compound  space group  case  theory  result
InBi  F-43m  under biaxial strain of -0.8% in the (110) plane  PBE  density 6.736 g cm⁻³; mean nearest-neighbour distance 2.956 angstrom; shortest In–neighbor distance in the first coordination shell 2.956 angstrom; maximum distance from In to its first-shell neighbors 2.963 angstrom; strain along the (110) plane normal 0.732 %
Fe2Co2Ni  R3m  under biaxial strain of -1.5% in the (0001) plane  PBE  net magnetic moment μ 1.78 Bohr magnetons per atom
In2GaAlO6  R3  -  LDA  effective mass of electrons 0.23 mₑ
TaNb2MoCo8  R3m  under biaxial strain of -2% in the (0001) plane  MACE-MPA-0 (machine-learned potential)  E_strained − E_unstrained 11.70 meV/atom; half-trace of the in-plane stress tensor (compression negative) -7.614 GPa
Co2Pt2SiGe  P-6m2  at 4 GPa  PBE  atomic volume 12.9 A^3/atom
MoP  P-6m2  -  revPBE  density of states within about 0.2 eV of the Fermi energy 0.413 states/eV per atom; Fermi velocity averaged over the Fermi surface 5.914 10⁵ m/s
Sn2GeSi  Pm  -3% [001] uniaxial strain  PBE  atomic volume 28.2 A^3/atom
Fe3CoS2Se2  Pm  -3% uniaxial strain along [100]  PBEsol  density of states within about 0.2 eV of the Fermi energy 0.766 states/eV per atom; E_strained − E_unstrained 8.703 meV/atom; stress along the uniaxial loading direction (positive for tension) -7.157 GPa
GeSc3SbS7  P3m1  -  rVV10  direction-averaged hole mass m_h (harmonic mean) 1.700 mₑ
GeC  -  2D sheet, uniaxial strain ε_xx = +1.6%, x ∥ shortest lattice vector  PBEsol  E_strained − E_unstrained 4.856 meV/atom; in-plane uniaxial stress (+ tensile, − compressive) 2.248 N/m
Zn2SnGeN4  Pc  -1.5% biaxial strain in the (010) plane, other dimensions held  PBE  effective mass of electrons 0.11 mₑ
Al5P3As2  R3m  -  PBEsol  atomic volume 21.4 A^3/atom